Calculated properties

[DFT-PBEsol] otherwise hydrogen-covered silicon (110) face, band of the Si-H stretch of SiH bonded to three Si (one mode per cell) at the reacting site before the step Cl* + H* → HCl(g) (at two top atoms that face each other across a trough (Ge-Cl and Ge-H)), slab model with a cell area of 1.3 nm²: band position (harmonic approximation) = 2108 cm^-1
[HISS] interstitial molecular O2 in amorphous InGaZnO4, average over sites adjacent to voids (remark: a learned potential made the glass; not checked against measurements; it may sooner change its charge at most sites; a lower hop is often missed; one hop doesn't show how mobile it is; the sites that gave a value needn't be typical): minimum activation energy for a single O2 diffusion jump in the 0 charge state = 1.97 eV
[DFT-r2SCAN] amorphous InGaO_x (In/Ga = 1/5), O atom (bonded to 3 Ga at 1.82 to 1.92 Å) (the higher in coupling of 2 such), pristine, quenched model 8 (remark: such values missed their lab check; a learned potential made the glass): C_Q (e²qQ/h) of ¹⁷O = 5.33 MHz, electric field gradient asymmetry parameter = 0.39
[DFT-PBEsol] sphalerite zinc telluride, H interstitial, q = -1 (remark: rough, as an atom is too loosely held to be harmonic): radial force constant of the shortest H–Zn pair = 3.8 eV/Å², k_stretch(H–Zn) for the 2nd closest Zn atom to H = 3.2 eV/Å², H–Zn stretching force constant for the 3rd to 4th nearest Zn atoms = -0.1 eV/Å², radial force constant of the shortest H–Te pair = 0.3 eV/Å², H–Te stretching force constant for the 2nd to 3rd nearest Te atoms = 0.9 eV/Å², bond-stretching force constant k between H and its 4th through 5th closest Te atoms = 0.9 eV/Å²
[PBE0-D3(BJ)/SMD//B3LYP-D4 with no outer waters] aqueous conversion of [Zr(H3SiO4)2(OH)3(H2O)]⁻ (distorted octahedral, singlet, ligand bound by 2 O, protonated at O ×6) to [Zr(H2SiO4)(H3SiO4)(OH)2(H2O)2]⁻ (octahedral, singlet, ligand bound by 2 O, protonated at O ×5), balanced by liquid water; ligand, in any protonation state: silicate (remark: not checked against measurements): standard Gibbs free energy change at 25 °C = 18.3 kJ mol⁻¹
[B3LYP-D4/C-PCM] second intermediate of the Si(OH)2F–OSi(OH)3 cluster (modelling SiO2) during hydrolytic cleavage of its Si–O bond in water, 2 further explicit waters, in pure water, associative path; at this point: adduct: Si–O(leaving group) distance = 1.723 Å
[r2SCAN ΔSCF on r2SCAN+rVV10 geometries] clean α-Al2O3(0001) surface, surface O atom (bonded to 3 Al, and to Si of the adsorbate; 0.1 Å above the adsorbate-free surface's top heavy atom) beside intact adsorbed SiF2, adsorbate coverage of 0.73 per nm² (remark: its lab check passed, but had no case like this; partly dissociated, with a bond stretched by over 18%; at best metastable, as a reacted form is lower): O 1s binding energy (referenced to the vacuum level of the adsorbate-free surface, calibrated to one measured line) = 536.91 eV, O 1s BE shift from the substrate signal = 1.58 eV, initial-state O 1s chemical shift referenced to the substrate signal = 1.37 eV, O 1s XPS shift due to final-state effects, measured from the substrate's own peak = 0.21 eV
[RPBE ΔSCF on r2SCAN+rVV10 geometries] Ru(0001) surface with a monolayer of hydrogen adsorbed at fcc hollow sites, surface Ru atom (bonded to 3 H and 9 Ru, and to Si of the adsorbate; 0.3 Å above the adsorbate-free surface's top heavy atom; one of 2 alike) beside reacted SiH2(NEt2)2 (turned into C8H23N2Si (with H from the slab, on Ru)), adsorbate coverage of 0.63 per nm² (remark: its lab check passed, but had no case like this; other products may be lower): Ru 3d5/2 core-level binding energy relative to E_F (calibrated against one experimental peak) = 279.98 eV, Ru 3d5/2 BE shift from the substrate signal = -0.02 eV
[r2SCAN on HSE06 geometries] zircon-type hafnium orthosilicate, N-on-O substitution neighboring a N-on-O substitution, charge +1, spin 1/2, about C1 symmetry, nucleus: N with 1 N at 1.37 Å, 1 Si at 1.78 Å and 1 Hf at 2.14 Å, part of the defect and with the most spin (remark: a lower, rearranged state exists; in a test radical the isotropic part was over 25% off the all-electron value): ¹⁴N isotropic hyperfine coupling constant = 44.9 MHz, ¹⁴N anisotropic hyperfine constant b (A∥ = a + 2b) = 31.5 MHz
[r2SCAN+rVV10] WCl5/α-cristobalite SiO2(101) with 4.9 Si–CH3 nm⁻², undissociated, 0.61 molecules/nm² (remark: at best metastable, as a reacted form is lower in r2SCAN+rVV10): nearest nonbonded approach of adsorbate Cl to surface Si = 3.55 Å, largest Δr(W–Cl) upon adsorption = 0.078 Å
[DFT-r2SCAN] amorphous GaZnO_x (Ga/Zn = 1/5), O atom (bonded to 1 Ga and 2 Zn; 2.98 Å from the defect) at an O vacancy (charge 0; the missing O was bonded to 1 Ga and 3 Zn; nearest metals Zn at 1.4 Å, Zn at 1.8 Å, Zn at 1.9 Å, Ga at 3.0 Å and Zn at 3.4 Å) (remark: not checked against measurements; a learned potential made the glass; includes a lasting rearrangement of the glass; with the core hole its sign may differ): O 1s binding energy shift in the initial-state approximation, relative to the O mean in the pristine film = -0.47 eV, initial-state ΔBE(O 1s) vs. the same atom without the defect = -0.08 eV
[harmonic transition-state theory on rev-vdW-DF2] decomposition of adsorbed RuH2(PF3)4 to adsorbed RuH2(PF3)3 and adsorbed PF3 on Al/Ru-terminated RuAl(110) (remark: this method missed its lab check on barriers; a pose with a barely broken bond is lower; only an estimate, as no saddle converged): log10 k_f(200 °C) in s⁻¹ = 9.4, log10 k_f(300 °C) in s⁻¹ = 10.0, log10 k_f(400 °C) in s⁻¹ = 10.3